## zircon-type ZrSiO₄
DD-RSH-CAM with spin-orbit coupling results
calculated band gap: 8.1 eV
experimental value: band gap 6.5 eV (body-centred tetragonal, approximate)

## Na₂UF₆ (P3̄)
r2SCAN+U results
calculated band gap: 2.1 eV

## CaSO₄ (Cmcm)
HSE results
calculated band gap: 7.5 eV

## CaNi₃Cu₂ (P6/mmm)
r²SCAN results
calculated band gap: 0.0 eV

## LaPtSb (P6₃mc)
HSE results
calculated band gap: 0.0 eV

## NaMn2AlO6 (Cmcm)
HSE results
calculated band gap: 4.2 eV

## SrGeO₂Se (Cm)
r2SCAN+rVV10 results
calculated band gap: 2.8 eV

## Mg₂ZnBe₂Se₅ (C2)
r2SCANh results
calculated band gap: 3.9 eV

## K₂AuBr₄ (P2/m)
HSE results
calculated band gap: 0.7 eV

## Tl₄GeS₄ (Cc)
DD-RSH-CAM with spin-orbit coupling results
calculated band gap: 2.3 eV
experimental value: Tl4GeS4 (phase not stated): band gap 2.1 eV

## arsenolite (As₄O₆) (Fd3̄m)
HSE results
calculated band gap: 5.4 eV
experimental value: band gap 4.0 eV (senarmontite type)

## BP3N6 (P1)
r²SCAN results
calculated band gap: 4.5 eV

## TiCl2F (I41md)
r2SCAN+U+rVV10 results
calculated band gap: 1.6 eV

## CsCu₃S₂ (P3̄m1)
DD-r2SCANH with spin-orbit coupling results
calculated band gap: 3.2 eV

## Th₂Co₁₅Cu₂ (R3̄m)
r²SCAN results
calculated band gap: 0.0 eV

## U2Si (C2/m)
r²SCAN results
calculated band gap: 0.0 eV

## La2NH3 (P42/mcm)
HSEsol results
calculated band gap: 1.5 eV

## KHgF₃ (P4/mmm)
HSE results
calculated band gap: 3.3 eV

## KFeO₂ (P2₁2₁2₁)
r2SCAN+U+rVV10 results
calculated band gap: 3.5 eV

## Sc₂O₃ (Fddd), spin-unpolarized
r2SCAN+U results
calculated band gap: 3.8 eV
experimental value: Sc2O3 (Ia-3): band gap 5.7 eV

## BaMg2P2 (I4/mmm)
r2SCAN+rVV10 results
calculated band gap: 1.0 eV

## AgErS2 (I41md)
HSE results
remark: 4f levels left out
calculated band gap: 1.9 eV

## Si₃I₃Cl₅ (P1)
rev-vdW-DF2 results
calculated band gap: 1.7 eV

## Rb₃LiBe₄As₄ (P2₁/m)
HSE results
calculated band gap: 1.2 eV